Computed values

At the r2SCAN+U level, triclinic Cu7InCr8O32 (P-1, #2) shows a mean atomic volume of 12 Å³/atom.